Computed values

zinc-blende GeSi (F-43m), Zn on Si's site, ordered model, charge -2
functional: r2SCAN
distance between Zn and its 4 nearest Ge neighbours: 2.38 Å
Zn–Ge stretching force constant for the 4 nearest Ge neighbors: 6.2 eV/Å²